A Zn atom (bonded to 4 O; to 3 O without the defect; 3.53 Å from the defect) at an O vacancy holding one H (charge +1; as H on metal; the missing O was bonded to 2 In, 1 Ga and 1 Zn; nearest metals Ga at 1.8 Å, In at 2.2 Å, In at 2.6 Å, Zn at 3.6 Å and Zn at 3.7 Å) in a-InGaZnO₄ at a low density of 5.53 g/cm³ was studied in r2SCAN (remark: not checked against measurements; a learned potential made the glass; includes a lasting rearrangement of the glass; without the cell's charged background, about 0.2 eV higher per unit of positive charge; with the core hole its sign may differ), where its initial-state chemical shift of the Zn 1s binding energy from its mean in the defect-free film equals 0.22 eV and its Zn 1s binding energy shift in the initial-state approximation, relative to the same atom without the defect equals -0.83 eV.